{"compound": "Cr + Zr system (two neutral atoms in free space)", "system": "spin treatment: unrestricted, state: lowest found", "method": "scalar-relativistic r²SCAN", "remark": "spin-contaminated, so the true ground state's may differ", "number of spin-up minus spin-down electrons with the atoms 0.3 Å apart": 2, "number of spin-up minus spin-down electrons with the atoms 0.7 Å apart": 0.00, "number of spin-up minus spin-down electrons with the atoms 1.8 Å apart": 2, "number of spin-up minus spin-down electrons with the atoms 2 Å apart": 2}
{"compound": "Br + Os system (two neutral atoms in free space)", "system": "spin treatment: unrestricted, state: lowest found", "method": "scalar-relativistic LDA", "remark": "unlike r2SCAN's", "number of spin-up minus spin-down electrons with the atoms 1.5 Å apart": 1}
{"compound": "Kr + Pt system (two neutral atoms in free space)", "system": "spin treatment: unrestricted, state: lowest found", "method": "scalar-relativistic r²SCAN", "number of spin-up minus spin-down electrons with the atoms 0.35 Å apart": 4, "number of spin-up minus spin-down electrons with the atoms 0.4 Å apart": 2, "number of spin-up minus spin-down electrons with the atoms 0.45 Å apart": 0.00, "number of spin-up minus spin-down electrons with the atoms 0.5 Å apart": 0.00, "number of spin-up minus spin-down electrons with the atoms 0.6 Å apart": 0.00, "number of spin-up minus spin-down electrons with the atoms 0.7 Å apart": 0.00}
{"compound": "Zr + Ta system (two neutral atoms in free space)", "system": "spin treatment: unrestricted, state: lowest found", "method": "scalar-relativistic r²SCAN", "remark": "spin-contaminated, so the true ground state's may differ", "number of spin-up minus spin-down electrons with the atoms 1.8 Å apart": 1, "number of spin-up minus spin-down electrons with the atoms 2 Å apart": 1}
{"compound": "Fe + In system (two neutral atoms in free space)", "system": "spin treatment: unrestricted, state: lowest found", "method": "scalar-relativistic ωB97M-V", "remark": "unlike r2SCAN's", "number of spin-up minus spin-down electrons with the atoms 1.1 Å apart": 3}
{"compound": "Sr + Cs system (two neutral atoms in free space)", "system": "spin treatment: unrestricted, state: lowest found", "method": "scalar-relativistic CCSD(T)", "remark": "unlike r2SCAN's", "number of spin-up minus spin-down electrons with the atoms 1.5 Å apart": 1}
{"compound": "an isolated pair of neutral Ne and Mn atoms", "system": "lowest electronic state found, spin-unrestricted", "method": "scalar-relativistic MP2", "remark": "unlike r2SCAN's", "number of spin-up minus spin-down electrons with the atoms 0.9 Å apart": 3, "number of spin-up minus spin-down electrons with the atoms 1.3 Å apart": 5}
{"compound": "an isolated pair of neutral C and Mo atoms", "system": "lowest electronic state found, spin-unrestricted", "method": "scalar-relativistic Hartree-Fock", "remark": "unlike r2SCAN's", "number of spin-up minus spin-down electrons with the atoms 0.25 Å apart": 2, "number of spin-up minus spin-down electrons with the atoms 0.3 Å apart": 2, "number of spin-up minus spin-down electrons with the atoms 0.35 Å apart": 2, "number of spin-up minus spin-down electrons with the atoms 0.4 Å apart": 2, "number of spin-up minus spin-down electrons with the atoms 0.45 Å apart": 2, "number of spin-up minus spin-down electrons with the atoms 0.5 Å apart": 2}